We ran ωB97M-V/SMD//B3LYP-D4 on the wet chemical oxidation of the Si-Si bond in silicon (cluster model Si(OH)3-SiH3) by aqueous HO2⁻ (explicit solvation by 2 extra waters, 1 molar etchant, oxidation in more than one elementary step) (remark: this method missed its lab check) and found that its Gibbs energy change ΔG for forming the prereaction complex from the separated reactants at 25 °C is -7.5 kJ/mol, its free energy of the Si–O bond-forming transition state TS1 relative to the isolated reactants at 25 °C is 13.0 kJ/mol, its Gibbs free energy of the intermediate (adduct) relative to the separated reactants at 25 °C is 1.1 kJ/mol, its Gibbs free energy of TS2 (Si–O formation, Si–Si and O–O cleavage, H transfer) relative to the separated reactants at 25 °C is 22.4 kJ/mol and its Gibbs free energy of the product complex relative to the separated reactants at 25 °C is -554.3 kJ/mol.
When the O interstitial at the (112)[1-10] symmetric tilt GB of θ-CuAl2 (number of solute atoms per unit GB area = 1.21 nm⁻²) is calculated with LAK + Landauer transport (remark: the same calculation in r2SCAN missed its lab check on pure metals' clean boundaries; may include another fault beside the boundary; a lower structure may exist; may not be converged), the additional specific resistance due to the solute is 0.138 fΩ m², the ASR (area-specific resistance) is 0.750 fΩ m², the mean electron reflectivity is 42.2 % and the ballistic Landauer conductance per unit area is 0.5630 ×10¹⁵ S/m².
When a two-atom system of uncharged K and La in free space (lowest-lying state found, central collision (b = 0), energy in the centre-of-mass frame) is calculated with scalar-relativistic CCSD(T) (remark: not checked against measurements), the closest-approach distance at 1 eV is 2.533 Å, the closest-approach distance at 3 eV is 2.231 Å, the closest-approach distance at 10 eV is 1.877 Å, the closest-approach distance at 30 eV is 1.526 Å, the closest-approach distance at 100 eV is 1.164 Å and the closest-approach distance at 300 eV is 0.872 Å.
We ran LAK on r2SCAN geometries on an O atom (bonded to 1 In and 2 Ga; 2.12 Å from the defect) at interstitial H (charge +1; as a hydroxyl; nearest metals Zn at 2.4 Å, In at 2.5 Å, In at 2.8 Å, Ga at 2.9 Å and Zn at 2.9 Å) in amorphous oxide with a metal composition of In:Ga:Zn = 1:3:2 (remark: such values missed their lab check; a learned potential made the glass) and found that its NQCC C_Q for ¹⁷O is 4.04 MHz.